According to HSE, low-density amorphous InGaZnO<sub>4</sub> (mass density 4.75 g/cm³) containing an H_i defect (N = 168 atoms, sample 4, E<sub>F</sub> − E<sub>CBM</sub> = 0, with respect to ½H<sub>2</sub>) (remark: a learned potential made the glass; not checked against measurements) has a formation energy at the most stable site (charge +1) of -0.99 eV, a formation energy at the most stable site (charge -1, counting only the hydride at -1) of -0.13 eV and a formation energy at the most stable site (charge -1, as a hydroxyl beside two trapped electrons) of -0.57 eV.